First-principles data

HSE06 on r²SCAN geometries run on amorphous-phase InGaZnO₄, In atom (neighbours O at 2.08, 2.10, 2.11, 2.17, 2.24 and 2.31 Å; nearest metal Ga at 3.09 Å; 4.02 Å from the defect) at an O vacancy (charge +1; the missing O was bonded to 2 In and 1 Ga; nearest metals In at 2.1 Å, In at 2.2 Å, Ga at 3.0 Å, In at 3.2 Å and Ga at 3.5 Å) (remark: not checked against measurements; a learned potential made the glass; it may ionize in a larger cell; this method's Ga and In couplings were 30 to 70% too small in two measured radicals; the isotropic part lacks core polarization; this form is never the stable one in HSE06) finished: a_iso(¹¹⁵In) = 95.0 MHz, weakest principal hyperfine coupling to the indium-115 nucleus = 93.0 MHz, intermediate-magnitude principal value of the ¹¹⁵In hyperfine tensor = 93.0 MHz, strongest principal hyperfine coupling to the indium-115 nucleus = 100 MHz